Calculated properties

crystal, space group, system, theory, remark, result, measured
Heusler AlCo2Nb, -, "(001)-plane biaxial strain: +1.6%, cell clamped out of plane", PBEsol+DMFT, -, largest screened d-shell local moment in the paramagnetic phase 0.619 Bohr magnetons; highest instantaneous on-site magnetic moment of the d electrons 1.713 Bohr magnetons; quasi-particle mass in units of the bare band mass 2.191, -
Ca2LaTaO6, R-3, +1.6% biaxial strain in the (0001) plane, vdW-DF-cx, -, calculated band gap Eg 3.61 eV, -
BaZn3In, I4mm, -, optB88-vdW, -, cell volume per atom 23.9 Å³/atom, -
InY3O6, "R3, no. 146", -, r²SCAN, doubtful, harmonic mean of the directional hole effective masses 4.063 m0, -
MoV5, "P-3m1, no. 164", "(0001)-plane biaxial strain: +2.4%, cell clamped out of plane", r²SCAN, without LO-TO splitting, maximum zone-center phonon frequency (no LO-TO splitting) 266 cm^-1, -
CoAs2, P21/c, +1% uniaxial strain along [010], r2SCAN+rVV10, -, calculated minimum direct band gap 0.306 eV, "unstrained CoAs2 (P21/c): band gap = 0.35 eV (thermal gap, approximate)"
ScCu4In, F-43m, -, TM, -, ΔHf -0.29 eV/atom, -
chalcopyrite-type SnZnSb2, -, -, PBEsol+D3, doubtful: it includes the strain energy of another functional's geometry, ΔHf 0.00 eV/atom, -
Ga6P5Sb, "P3m1, no. 156", -, PET-OMat-S (machine-learned potential), -, C44 35.67 GPa; polycrystalline Poisson's ratio ν (Hill average) 0.246; empirically estimated Vickers hardness 6.151 GPa; polycrystalline longitudinal elastic wave velocity vl 5.284 km s⁻¹; transverse sound velocity vt of the polycrystalline aggregate 3.069 km s⁻¹; elastic Debye temperature θD 360.5 K, -
AlGaZnS2O2, "C2, no. 5", -, MACE-MPA-0 (machine-learned potential), -, cell volume per atom 16.7 Å³/atom, -
Li2ThSr2S5, "C2/m, no. 12", -, DD-RSH-CAM, -, calculated band gap Eg 2.98 eV, -
ordered GaP0.25Sb0.75, "R3m, no. 160", -, r²SCAN, -, density of states N(E) averaged over approximately EF ± 0.2 eV 0.033 states/eV per atom, -